PET-OMAD-S (machine-learned potential) run on BeZn7Se7Te [P3m1, #156] (remark: without LO-TO splitting) finished: highest zone-center phonon = 510 cm⁻¹